| formula | space group | case | functional | result | expt. |
|---|---|---|---|---|---|
| B3P2Sb | #156 | +0.75% biaxial strain in the (0001) plane | r²SCAN | lattice parameter along the a axis 3.408 Å; cell length c 8.307 Å; ρ 4.295 g cm⁻³; average nearest-neighbour interatomic distance 1.998 Å; shortest Sb–X distance (X in the first shell) 2.159 Å; maximum first-shell bond length around antimony 2.296 Å | - |
| NbV2In | P4/mmm | - | r²SCAN | average volume per atom 16.5 Å3/atom | - |
| ScGa2AlN4 | P3m1 | -4.5% biaxial strain in the (0001) plane, other dimensions held | GGA-PBEsol | energy relative to the unstrained structure 71.95 meV per atom; mean biaxial stress (tension positive) -23.20 GPa | - |
| Nb2PtPd | #139 | - | r²SCAN | in-plane ρλ product 7.553 10⁻¹⁶ Ω m²; out-of-plane (c-axis) ρλ product 8.010 10⁻¹⁶ Ω m² | - |
| K4ZnNiSe4 | C2/m | - | HSE | ρ 3.629 g cm⁻³; average nearest-neighbour interatomic distance 2.800 Å; lattice parameter along the a axis 10.36 Å; lattice parameter b 7.614 Å; cell length c 7.404 Å; conventional unit-cell parameter β 110.9 deg | - |
| La2Ag2ZnHgGa4 | #21 | - | r2SCAN+SOC | average DOS within approximately ±0.4 eV of the Fermi level 0.381 states/eV per atom | - |
| AlIn3Te4 | I422 | - | GGA-PBEsol | ΔH_f -0.14 eV/atom | - |
| KCN | #62 | - | r2SCAN+D4 | mean electronic dielectric constant ε_∞ 1.548; n_∞ (orientational average) 1.244 | KCN (Fm-3m): refractive index = 1.41 (single crystal, at 589 nm, 298 K) |